Simulation summary

r2SCAN+rVV10 gives CuGe$_{2}$Se$_{4}$ [P$\bar{4}$2m, tetragonal] a cell volume per atom of 23.9 A^3/atom.
r²SCAN gives FrAlH4 [I41/amd] a m$_{e}$* of 0.64 m0.